Calculated properties

compound & case & method & remark & isotropic hyperfine constant a(²⁹Si) [MHz] & anisotropic HF interaction constant b for ²⁹Si (defined by A∥ = a + 2b) [MHz] \\
\hline
Si-I & B-vacancy complex, charge 0, spin 1/2, about Cs symmetry, nucleus: Si with 4 Si at 2.36 Å, 3.81 Å from the atom with the most spin & DFT-HSE06 & the isotropic part lacks core polarization & -26.8 & -4.47 \\